Simulation summary

orthorhombic ordered W0.5Mo0.5 [No. 65] by LDA → volume 15.3 Å³ per atom